{"compound": "Cl on Si sites of the (113) twin boundary in the C54 polymorph of TiSi₂", "system": "1.4 solute atoms per nm², with a the shortest axis and c the longest", "method": "DFT-PBEsol", "remark": "not checked against measurements", "E_seg (best site, relative to the matching site in bulk TiSi₂, negative if bound) [eV]": -0.75}